First-principles data

Crystal & Symmetry & Case & Functional & Remark & Result \\
\hline
NaLi2SbBr6 & No. 148 & - & PET-OMat-S (machine-learned potential) & - & volume 30.0 A^3/atom \\
RbNa2TaSe4 & No. 121 & under 8 GPa & r2SCAN+D3(BJ) & - & lowest zone-center optical phonon frequency (negative if imaginary) -35.69 cm-1; one-third of the trace of the high-frequency dielectric tensor 5.091; orientationally averaged refractive index in the long-wavelength limit 2.256; Δn (ne − no) -0.057 \\
Co3Al2Ge2 & No. 71 & (100)-plane biaxial strain: -0.5% & LAK & - & density of states within about 0.2 eV of the Fermi energy 0.400 states/eV per atom \\
Sr3InO & No. 221 & (001)-plane biaxial strain: +2% & SevenNet-l3i5 (machine-learned potential) & - & volume 29.5 A^3/atom \\
YInGe2O7 & No. 5 & - & PBEsol & - & vt (polycrystal) 2.832 km/s; elastic Debye temperature θD 399.2 K \\
NaAlAsH & No. 186 & under 9 GPa & PBE0 & - & volume 15.6 A^3/atom \\
K5NaO2Po & No. 123 & - & r2SCAN & without LO-TO splitting & highest phonon wavenumber at q = 0 (without LO–TO splitting) 423 cm-1 \\
Nb2AgC & No. 166 & - & r2SCAN & - & volume 15.2 A^3/atom \\